| compound | symmetry | system | functional | remark | result | measured |
|---|---|---|---|---|---|---|
| CoSi2 | - | (110)-cut slab, approximately 10 Å thick | WC | - | theoretical band gap 0.00 eV | - |
| LiC | Immm, orthorhombic | (010) face, t_film = 7.2 Å | PBEsol+D3 | - | ionization potential 6.07 eV | - |
| LuScSi2O7 | C2, monoclinic | neutral interstitial hydrogen atom (H_i), supercell of 33 atoms | r²SCAN | doubtful | total spin moment per cell 0.956 μB | - |
| CoNiSi4 | Pmmn | (100) surface, 7.5 Å film | LDA | - | mean density of states in a window of roughly ±0.2 eV centred on EF 0.408 states/eV per atom | - |
| CdO | - | (001)-cut slab, approximately 7 Å thick | GGA-PBEsol | doubtful | ⟨dNN⟩ 2.327 Å | - |
| InN | F-43m | (110) surface, 3.5 Å film | revTPSS | - | theoretical band gap 1.18 eV | bulk InN (zincblende, F-43m): band gap 0.61 eV (direct) |
| SnSb2Te4 | R-3m | sheet, 1 layer | rev-vdW-DF2 | - | ionization potential 5.08 eV | - |
| Sn4Ge2SeTe5 | P3m1, trigonal | neutral tin-site vacancy (VSn) (site 4 of 4), supercell of 36 atoms | GGA-PBE | - | average outward relaxation of the first-neighbor shell around the defect 0.041 Å; maximum host-atom displacement Δr_max 0.160 Å | - |